Computed values

[r²SCAN] Cu2ZnSiTe2Se2 (space group C2): a-axis lattice thermal conductivity at 300 K (r2SCAN, phonon BTE) = 5.55 W/m-K, component of the lattice thermal conductivity tensor along b at 300 K (DFT-r2SCAN, BTE) = 5.98 W/m-K, lattice thermal conductivity κ_L in the c direction at 300 K from the phonon BTE with the r2SCAN functional = 6.04 W/m-K, thermal-conductivity-weighted median phonon mean free path at 300 K from r2SCAN BTE calculations = 126.6 nm, r2SCAN-BTE orientationally averaged lattice thermal conductivity at 300 K in the isotopically pure limit = 5.83 W/m-K, proportion of the scattering of heat-conducting phonons due to four-phonon processes at 300 K with the r²SCAN meta-GGA = 12.6 %
[r²SCAN] tetragonal AgCuCdSiTe₄ (space group I4̄), temperature: 600, carriers: electrons, doping: 19: longitudinal modulus C_L as entered in AMSET = 74 GPa
[r2SCAN+rVV10] monoclinic InAl₂P₃ (space group Cc): magnetization M = 0.00 μ_B/atom
[r²SCAN] tetragonal LaNi₂Ge₂ (space group I4/mmm): magnetization M = 0.00 μ_B/atom
[r2SCAN, averaged at 300 K, over all directions] tetragonal ordered LiSn₀.₅Ge₀.₅S₂ (space group I4̄2m): average hole effective mass = 0.68 m_0
[r²SCAN] orthorhombic Ba₃AlO₅ (space group Pnma): formation energy per atom = -2.85 eV/atom
[r²SCAN] orthorhombic In₂VO₅ (space group Pnma), (101) slab: work function φ = 4.37 eV
[r²SCAN] monoclinic Ca₅Si₂N₆ (space group C2/c): magnetization M = 0.00 μ_B/atom
[r2SCAN+DMFT at 600 K with no U on the anions and a fixed double counting] hexagonal Zr₆MnTe₂ (space group P6̄2m): visible light transmittance of a 10 nm metal film (DMFT) = 22 %, energy gap of the paramagnetic phase in the DMFT optical-response calculation = 0.0 eV, DMFT optical spectral weight below 0.5 eV relative to band theory = 96 %, α(5000 nm) from DMFT = 26.9 per μm, R(5000 nm) from DMFT = 83 %, solar-weighted absorptance of a smooth, flat surface from dynamical mean-field theory = 42.3 %
[r2SCAN+rVV10] monoclinic Ag₂GeTeS₂ (space group Cc): average volume per atom = 24.5 Å³ per atom
[r²SCAN] ScZr2Si2 (space group P4/mbm): average volume per atom = 18.8 Å³ per atom
[r2SCAN+U] Ni6O7 (space group P-1): average volume per atom = 9.5 Å³ per atom